First-principles data

| formula | functional | result |
|---|---|---|
| KMgF3(110) [Pm-3m] on CaF2(110) [Fm-3m], fit 2 | r²SCAN+rVV10 | interfacial work of separation 0.814 J m-2; d_min (film–substrate) 2.25 Å; interface dipole 1.90 eV |
| CuI(110) [F-43m]/Y2O3(110) [Ia-3] | r²SCAN+rVV10 with HSE06 band edges | valence-band offset (CuI minus Y2O3) 1.86 eV; conduction-band offset (CuI minus Y2O3) -1.27 eV |